Calculated properties

According to DFT-PBEsol, LiBaTlSb2 (I-4m2) (remark: without LO-TO splitting) has a highest Γ-point phonon frequency of 236 cm-1.
According to PET-OMat-S (machine-learned potential), rhombohedral VMnF6 (R-3) (remark: not the ground state; without LO-TO splitting) has a highest Γ-point phonon frequency of 575 cm-1.
According to EAM (force field), hexagonal WPt5 (P-62m) (remark: without LO-TO splitting) has a highest Γ-point phonon frequency of 148 cm-1.
At the DFT-HSE06 level, orthorhombic InGa2AlAs4 (Pmm2) (biaxially strained by +1.6% in the (001) plane) (remark: without LO-TO splitting) shows a highest Γ-point phonon frequency of 365 cm-1.
According to DFT-PBEsol, orthorhombic MnAlF5 (Immm) (biaxially strained by +2.4% in the (100) plane, cell otherwise fixed) (remark: without LO-TO splitting) has a highest Γ-point phonon frequency of 655 cm-1.
According to PET-OMAD-S (machine-learned potential), L12 titanium trialuminide (under uniaxial strain of -0.5% in the [110] direction) (remark: without LO-TO splitting) has a highest Γ-point phonon frequency of 340 cm-1.
According to DFT-PBEsol, YScIn2N4 (I4/mmm) (remark: without LO-TO splitting) has a highest Γ-point phonon frequency of 482 cm-1.
According to MACE-MPA-0 (machine-learned potential), white tin (tin) (biaxially strained by +1.6% in the (100) plane, cell otherwise fixed) (remark: without LO-TO splitting) has a highest Γ-point phonon frequency of 101 cm-1. When Sn (β-Sn, I41/amd) is measured, the highest zone-centre phonon is 126.6 cm⁻¹ (Γ5 mode, zero-pressure value of fit to pressure data, Raman spectroscopy).
According to rVV10, BaSnO3 (C2/m) (remark: without LO-TO splitting) has a highest Γ-point phonon frequency of 647 cm-1. When BaSnO3 (cubic perovskite, Pm-3m) is measured, the highest zone-centre phonon is 723 cm⁻¹ (single crystal, LO3 mode, flux-grown, far-IR spectroscopy).
According to SevenNet-l3i5 (machine-learned potential), orthorhombic CaMgRh2C2 (Fmmm) (same cell size and shape as CaMgRh2N2) (remark: without LO-TO splitting) has a highest Γ-point phonon frequency of 969 cm-1.
At the PET-MAD-S 1.6+D3(BJ) (machine-learned potential) level, Hg7S2Se3Te2 (R3m) (remark: without LO-TO splitting) shows a highest Γ-point phonon frequency of 258 cm-1.
At the HISS level, orthorhombic TaPd2 (Immm) (uniaxial strain ∥ [001]: -2.25%, transverse dimensions constant) (remark: without LO-TO splitting) shows a highest Γ-point phonon frequency of 234 cm-1.
At the PET-MAD-S 1.6 (machine-learned potential) level, tetragonal Cd4ZnSeTe4 (I-4m2) (biaxially strained by -2.25% in the (001) plane, cell otherwise fixed) (remark: without LO-TO splitting) shows a highest Γ-point phonon frequency of 196 cm-1.
According to DFT-PBEsol, cubic NiPtGe (F-43m) (remark: without LO-TO splitting) has a highest Γ-point phonon frequency of 249 cm-1.
At the DFT (LDA) level, Cd2STe (Pmn21) (at 1.5 GPa) (remark: without LO-TO splitting) shows a highest Γ-point phonon frequency of 290 cm-1.
At the DFT-PBEsol level, RbCsCd2As2 (P-3m1) (on the lattice of RbCsZn2As2) (remark: without LO-TO splitting) shows a highest Γ-point phonon frequency of 272 cm-1.
At the DFT-PBEsol level, rhombohedral Zn4S3Se (R3m) (remark: without LO-TO splitting) shows a highest Γ-point phonon frequency of 334 cm-1.
According to DFT-HSE06, Si2GeSn (R-3m) (remark: without LO-TO splitting) has a highest Γ-point phonon frequency of 474 cm-1.
At the DFT-r2SCAN level, cubic Gd3ScO (Pm-3m) (biaxially strained by +2.4% in the (001) plane) (remark: not the ground state; without LO-TO splitting) shows a highest Γ-point phonon frequency of 281 cm-1.
According to DFT-PBEsol, rhombohedral Hg4MgSeTe4 (R3m) (remark: without LO-TO splitting) has a highest Γ-point phonon frequency of 254 cm-1.
At the MACE-MPA-0 (machine-learned potential) level, rhombohedral Sn3GeSi10 (R3m) (remark: without LO-TO splitting) shows a highest Γ-point phonon frequency of 415 cm-1.
According to DFT-HSE06, monoclinic SrCu2Sn2 (C2/m) (under uniaxial strain of -1% in the [001] direction) (remark: without LO-TO splitting) has a highest Γ-point phonon frequency of 205 cm-1.
At the DFT-r2SCAN level, Sn3NiN (Cmcm) (remark: without LO-TO splitting) shows a highest Γ-point phonon frequency of 308 cm-1.
According to DFT-PBEsol, orthorhombic HgCd4Se4Te (Imm2) (same cell size and shape as HgZn4Se4Te) (remark: without LO-TO splitting) has a highest Γ-point phonon frequency of 250 cm-1.